We ran SevenNet-0 (machine-learned potential) on ordered CsEuAs0.5Sb0.5 (space group P4mm) (remark: doubtful: it relaxed to a cell whose proportions differ from the given one's by over 8%) and found that its formation energy is -0.79 eV per atom.
When In5GeS4 (space group I4/m) is calculated with r2SCAN meta-GGA, the formation energy is -0.49 eV per atom.
When ZnInPSe (space group R3m) is calculated with GGA-PBEsol, the bulk modulus is 65 GPa.
When Y3CoInS7 (space group P6_3) is calculated with SevenNet-0 (machine-learned potential), the formation energy is -1.41 eV per atom.
We ran PET-MAD-S 1.6 (machine-learned potential) on Hf4Co2Cu (space group R-3m) (uniaxial strain ε = +1.2% along [0001]) and found that its volume is 17.4 Å³ per atom.
We ran GGA-PBEsol on MoMnCo6 (space group P-6m2) (remark: doubtful) and found that its density of states within about 0.2 eV of the Fermi level is 1.058 states/eV per atom, its spin polarisation near the Fermi level is -34.86 % and its largest spin moment on one atom is 2.102 μB.
We ran vdW-DF-cx on LaCoGa6 (space group P4/mmm) and found that its volume is 18.1 Å³ per atom.
When ordered Mg0.6Hg0.2Zn0.2S (space group R3m) (biaxially strained by +1% in the (11-20) plane) is calculated with r2SCAN meta-GGA, the volume is 22.9 Å³ per atom.
We ran optB88-vdW on Y2Cr2CSi2 (space group C2/m) and found that its density of states within about 0.2 eV of the Fermi level is 0.414 states/eV per atom.
We ran MS-B86bl on ScPdNiGa (space group F-43m) and found that its volume is 14.9 Å³ per atom.
We ran DFT-LDA on MoIrRh3Ni3 (space group P-4m2) and found that its volume is 12.4 Å³ per atom.
When Y8C2BiP3 (space group Amm2) is calculated with r2SCAN meta-GGA, the density is 5.256 g/cm³, the mean distance to the nearest neighbour is 2.547 Å, the lattice constant a is 6.640 Å, the lattice constant b is 6.631 Å, the lattice constant c is 14.89 Å and the mean distance from the P site to its 9 nearest neighbours is 3.175 Å.